Within r²SCAN-D4//ωB97X-D3(BJ), gaseous Co(iPr-amd)2⁺ (triplet, cation of: bis(N,N'-diisopropylacetamidinato)cobalt) is found to have a relative electronic energy of the quintet state (triplet = 0) of 0.28 eV.